hexagonal RbAlPH (112̄0) surface in P6₃mc, no. 186, 4.0 Å film by HSE06 -> height difference between the highest and lowest nuclei in the film 2.926 Å, shortest nearest-neighbor distance 1.634 Å
tetragonal Ru₂CoAl₃ (100) surface in P4/nmm, no. 129, 6.2 Å film by HSE06 (remark: doubtful) -> E_vac − EF 4.9 eV
hexagonal HfCu₂ (112̄0) surface in P6/mmm, no. 191, 12.7 Å film by r2SCAN -> electronic density of states near the Fermi level (within about 0.2 eV) 0.613 states/eV per atom
trigonal Ti₈Al₂CN₅ in P3̄m1, no. 164, oxygen atom occupying a nitrogen lattice site (site 3 of 3), 20% O by PBEsol+DMFT -> maximum dynamically screened moment of a d shell in the paramagnetic state 0.160 μB, largest instantaneous d-electron local moment 1.537 μB
rhombohedral CdI₂ in R3̄m, no. 166, atomically thin sheet, 1 layer by LDA -> hole conductivity effective mass (directional harmonic mean) 0.691 m0
triclinic HgGa₂S₂Se₂ in P1, no. 1, neutral missing mercury atom, 35-atom cell, from the pure elements by r2SCAN+D4 (remark: doubtful: it includes the strain energy of another functional's geometry) -> defect formation enthalpy ΔHf 2.5 eV
rhombohedral graphite (C), substitutional lithium atom, 1 in 64 by SevenNet-l3i5 (machine-learned potential) (remark: doubtful: it includes the strain energy of another functional's geometry) -> substitution energy E_sub 5.7 eV
chalcopyrite CuAlS₂ in I4̄2d, no. 122, oxygen atom occupying a sulfur lattice site, 1 in 16 by HSE06 -> calculated maximum gap around the Fermi energy 3.033 eV, calculated highest occupied to lowest unoccupied eigenvalue gap 3.033 eV; vs measured: undoped CuAlS2 (chalcopyrite, I-42d): band gap 3.5 eV (298 K)
monoclinic Sc₂VC₂ (010) surface in C2/c, no. 15, 14.5 Å film by r2SCAN -> γ_surf 2.2 J m-2
monoclinic V₃Mo₃B₄ in C2, no. 5, titanium atom occupying a vanadium lattice site (6-fold site), 1 in 9 by r2SCAN -> electronic density of states near the Fermi level (within about 0.4 eV) 0.401 states/eV per atom
tetragonal HfPd₁₄Ag in P4/mmm, no. 123, neutral missing palladium atom (site 3 of 5), 32-atom cell by HSE06 -> electronic density of states near the Fermi level (within about 0.4 eV) 0.751 states/eV per atom
WSSe in Pm by GLLB-SC -> hole conductivity effective mass (directional harmonic mean) 0.817 m0
post-titanite CaGe₂O₅, potassium atom occupying a calcium lattice site, 1 in 4 by r2SCAN+D3(BJ) -> substitution energy E_sub 6.4 eV
hexagonal Ti₆CuSe₂ in P6̄2m, no. 189 by HSEsol+SOC -> calculated band gap 0.0 eV
sodalite-type Ca₄Al₆O₁₃, rhodium atom occupying an aluminum lattice site, 1 in 12 by r2SCAN -> calculated maximum gap around the Fermi energy 1.322 eV, calculated highest occupied to lowest unoccupied eigenvalue gap 0.884 eV
monoclinic Sc₃CoRh₂Pt₆ in C2/m, no. 12 by optB88-vdW (remark: doubtful: it includes the strain energy of another functional's geometry) -> formation enthalpy -0.9 eV per atom
In2Si2O7 in C2/m, W substituting for In, 1 in 6 by SCAN+rVV10 (remark: doubtful: differences from other cells or methods may come from unequal k-meshes, smearings or other settings) -> largest local spin magnetic moment μ_spin 2.214 μB
tetragonal La₂Pd₄InGe₃ in P4̄m2, no. 115, neutral missing germanium atom (4-fold site), 30-atom cell, from the pure elements by PBEsol -> defect formation enthalpy ΔHf 2.1 eV
tetragonal Zr₂NbCN₂ in I4/mmm, no. 139 by r2SCAN -> electronic density of states near the Fermi level (within about 0.2 eV) 0.295 states/eV per atom
tetragonal BaCrS₂ in P4/nmm, no. 129 by vdW-DF-C09 -> largest local spin magnetic moment μ_spin 3.513 μB
tetragonal NiAl₂ (100) surface in I4/mmm, no. 139, 6.0 Å film by HSE03 (remark: doubtful) -> electronic density of states near the Fermi level (within about 0.2 eV) 0.418 states/eV per atom
trigonal PtPd₂Te₆ in P3̄m1, no. 164, neutral carbon interstitial defect, 36-atom cell, from the pure elements by HSE06 (remark: doubtful: it includes the strain energy of another functional's geometry) -> defect formation enthalpy ΔHf 4.3 eV
tetragonal Au₂Ag₂SnBi in I4mm, no. 107, neutral gold-on-bismuth antisite defect, 30-atom cell, from the pure elements by HSE06 (remark: doubtful: it includes the strain energy of another functional's geometry) -> defect formation enthalpy ΔHf 0.3 eV
cubic AgIn₃ in Pm3̄m, no. 221, neutral silver-on-indium antisite defect (8-fold site), 24-atom cell, In-rich by PET-OMAD-S (machine-learned potential) -> defect formation enthalpy ΔHf -0.3 eV
Sc8Se6Te3S3 in P2/m by MACE-MPA-0+D3(BJ) (machine-learned potential) -> Voigt–Reuss–Hill shear modulus 23.72 GPa, E_Hill 57.15 GPa, highest zone-center phonon frequency of the computed cell 318.1 cm⁻¹, mixing energy relative to Sc₄Se₃Te₃ and Sc₄Se₃S₃ in the R3̄m structure 23.83 meV atom⁻¹, VRH Poisson's ratio 0.204
rhombohedral Mn₂InTaO₆ in R3, no. 146, thallium atom occupying an indium lattice site, 1 in 4 by vdW-DF-C09 -> total magnetic moment per cell 0.000 μB, largest local spin magnetic moment μ_spin 4.448 μB
Y2Au3Ga4Al in C222, Zr substituting for Y, 1 in 6 by r2SCAN -> substitution energy E_sub 1.4 eV
tetragonal Ag₃Cu (100) surface in P4/nmm, no. 129, 5.7 Å film by PBEsol -> E_vac − EF 4.4 eV
tetragonal Ti₄FePd₃ (110) surface in P4/mmm, no. 123, 10.0 Å film by PBEsol -> electronic density of states near the Fermi level (within about 0.2 eV) 1.063 states/eV per atom
tetragonal EuCuOSe (100) surface in P4/nmm, no. 129, 3.9 Å film by BEEF-vdW (remark: doubtful: it includes the strain energy of another functional's geometry) -> γ_surf 0.5 J m-2
Fe2HfF8 in I-42m, (110) surface, 7.0 Å film by PBEsol -> CBM depth below vacuum 5.5 eV
monoclinic LiVF₆ in C2/m, no. 12 by r2SCAN -> volume 13 Å³/atom